Within HSEsol, GeSi2 (space group P3m1) is found to have a calculated largest energy gap near the Fermi level of 1.112 eV and a calculated E_LUMO − E_HOMO of 1.112 eV.